DFT results

Co-Ru compound CoRu6 (R-3m, rhombohedral); vdW-DF2; density of states within about 0.2 eV of the Fermi energy 1.216 states/eV per atom; spin polarisation in the vicinity of the Fermi level -1.23 %; largest single-site spin moment (m_max) 0.823 μB
Sn2NbSSe5 (P3m1, trigonal), at 6 GPa; OFR2; density of states within about 0.2 eV of the Fermi energy 0.249 states/eV per atom
Sb2Ga2Se3Te3 (P2/m, monoclinic); r²SCAN+rVV10; density of states within about 0.2 eV of the Fermi energy 0.330 states/eV per atom
Au-Cu compound AuCu3 (P4/nmm, tetragonal); TM; density of states within about 0.2 eV of the Fermi energy 0.313 states/eV per atom
Pt6GeSi2 (Fmmm), +1.6% biaxial strain in the (001) plane, other dimensions held; PBEsol; density of states within about 0.2 eV of the Fermi energy 0.263 states/eV per atom; strain energy Es 11.86 meV atom⁻¹; half-trace of the in-plane stress tensor (compression negative) 7.475 GPa
Zr-Ag-Ni-In compound Zr2AgNi3In2 (P-4m2, tetragonal), -3% uniaxial strain along [001]; PBEsol; density of states within about 0.2 eV of the Fermi energy 0.666 states/eV per atom; longitudinal stress in uniaxial tension (+) or compression (−) -2.094 GPa
Ag-Cu-Sn compound AgCu2Sn4 (C2/m, monoclinic); HSE12; density of states within about 0.2 eV of the Fermi energy 0.334 states/eV per atom
Pt-Au-Cd compound Pt3AuCd4 (P4/mmm, tetragonal), on the lattice of Pt3AuZn4; BEEF-vdW; density of states within about 0.2 eV of the Fermi energy 0.229 states/eV per atom